formula  symmetry  theory  resistivity at 300 K of a square wire 8 nm wide [μΩ cm]
Ti5Ag2C3  R-3m  PBEsol  49.2
Ti3BeB5  R32  PBEsol  19.6
VOs3B8  P63/mmc  PBEsol  9.8
Pd2Pt8As3Se5  P1  PBEsol  66.5
Mg2HfB6  P6/mmm  PBEsol  21.0
Y4InS3  Pm-3m  PBEsol  45.8
CoNi2Si6  Immm  PBEsol  25.8
RuRh3Be16Al4  P-43m  PBEsol  51.7
YB2C2  I4/mcm  PBEsol  30.5
Dy6Ga3Sn7  P-6  PBEsol  44.3